| compound | space group | case | expt. | theory | remark | result |
|---|---|---|---|---|---|---|
| wurtzite MgTe | P63mc | (10-10) surface, 4.0 Å film | bulk MgTe (β, wurtzite, P63mc): band gap = 3.49 eV (direct) | PW91 | - | calculated energy band gap 2.8 eV |
| wurtzite MgO (11-20) surface | P63mc, hexagonal | 6.6 Å thick film | MgO (Fm-3m): electron affinity = 1 eV | PBE | - | E_vac − E_CBM 2.6 eV |
| MgZn2S2Se | P3m1 | - | - | PET-OMAD-S (machine-learned potential) | - | Voigt–Reuss–Hill shear modulus 25.16 GPa; Young's modulus (Voigt–Reuss–Hill average) 66.65 GPa; elastic constant C11 103.3 GPa; elastic constant C12 44.41 GPa; elastic constant C13 38.95 GPa; elastic constant C33 118.9 GPa |
| ordered Ge2.5Sn0.5N4 | Pm, monoclinic | neutral Sn antisite on the Ge site (site 2 of 5), supercell size: 28 atoms | - | LDA | - | calculated largest eigenvalue gap in the neighborhood of the Fermi level 1.278 eV; calculated gap between the highest occupied and lowest unoccupied levels 1.278 eV |
| B2 RbBr (110) surface | - | 11.5 Å thick film | bulk RbBr (rocksalt, Fm-3m): band gap = 7.4 eV | PBEsol | - | calculated minimum direct band gap 3.700 eV |
| ordered W0.5Mo0.5Se0.75S0.25Te | - | 2D sheet | - | PBEsol | doubtful | mh* (harmonic average over directions) 5.478 m_0 |
| ordered NaAl0.5Ga0.5F4 | Amm2, orthorhombic | - | - | PBEsol+D3 | doubtful: it includes the strain energy of another functional's geometry | ΔH_mix relative to NaAlF4 (Cmcm) and NaGaF4 (Cmcm) 6.283 meV per atom |
| In3P2As | I4/mmm, tetragonal | Pb atom occupying an In lattice site (next to 4 As and 2 P), doped with 16.7% lead | - | r2SCAN | - | a-axis lattice constant 3.968 Å; c-axis lattice parameter 16.81 Å; mean distance between the dopant and its 6 nearest neighbours 2.827 Å; volumetric strain based on volume per atom 2.427 % |
| YSc4N5 | I4/m, tetragonal | - | - | PBE | without LO-TO splitting | maximum zone-center phonon frequency (no LO-TO splitting) 554 cm-1 |
| Al2NP | R3m, rhombohedral | - | - | LDA | - | bulk elastic modulus 118 GPa |
| ordered MoS0.5Se1.5 | C2/m, monoclinic | 2D sheet, 1L | - | PBE+D3(BJ) | - | cleavage energy 0.5 J m-2 |
| AuIn | P4/mmm | (110) surface, 10.7 Å film | - | r2SCAN | - | work function Φ 4.4 eV |
| HgS (10-10) surface | P63mc, hexagonal | 7.4 Å thick film | - | LDA | - | E_vac − E_CBM 5.2 eV |
| Au2Ag | P-3m1 | (11-20) surface, 7.2 Å film | - | PBEsol | doubtful | DOS within ~0.2 eV of EF 0.234 states/eV per atom |
| ordered Sn0.75Ge0.25 (001) surface | C2/c, monoclinic | 7.9 Å thick film | - | WC | doubtful | DOS within ~0.2 eV of EF 0.462 states/eV per atom |
| ordered Si0.5Ge0.5 | R3m, rhombohedral | P atom occupying a Ge lattice site (site 2 of 7), doped with 4.76% phosphorus | Si0.5Ge0.5 (alloy, amorphous): optical gap = 1.45 eV (film, hydrogenated a-Si,Ge:H, about 50 at.% Ge, glow discharge, Tauc plot) | GFN1-xTB (tight binding) | doubtful: this method may have relaxed the cell to another structure than the given one | calculated largest eigenvalue gap in the neighborhood of the Fermi level 0.228 eV; calculated gap between the highest occupied and lowest unoccupied levels 0.000 eV |
| Ni8GeSi3 | Pm | - | - | PBEsol | - | DOS within ~0.4 eV of EF 0.436 states/eV per atom |
| PtSiS | P213, cubic | neutral missing Si atom, vs. pure elements, 24 atoms/cell | - | r2SCAN+rVV10 | doubtful: it includes the strain energy of another functional's geometry | formation energy 4.3 eV |
| Na4CuPdF8 | P-1 | - | - | vdW-DF-C09 | doubtful: the cell and its end members may not have kept one structure | ΔH_mix relative to Na2CuF4 (P21/c) and Na2PdF4 (P21/c) 12.69 meV per atom |
| ordered Ga0.5Al0.5N | Pmc21, orthorhombic | neutral missing N atom (site 2 of 2), supercell size: 32 atoms | - | PBE | doubtful: the moment doesn't fit the electron count, so bands are partly filled on this k-mesh | calculated largest eigenvalue gap in the neighborhood of the Fermi level 2.302 eV; calculated gap between the highest occupied and lowest unoccupied levels 0.000 eV |
| B1 ZnO (001) surface | - | 6.5 Å thick film | bulk ZnO (phase not stated): band gap = 3.2 eV (probably optical gap) | PBEsol+D3 | - | calculated energy band gap 1.1 eV |
| Bi8O8TeSe3 | C2/m, monoclinic | - | - | SevenNet-l3i5 (machine-learned potential) | - | V/N 19 Å3/atom |
| ordered W0.5Mo0.5Te2 | P-6m2, hexagonal | neutral Mo antisite on the W site, vs. pure elements, 24 atoms/cell | - | r2SCAN | doubtful: it includes the strain energy of another functional's geometry | formation energy -0.7 eV |
| FeB-type HfSi (010) surface | - | 5.7 Å thick film | - | PBE | - | work function Φ 3.8 eV |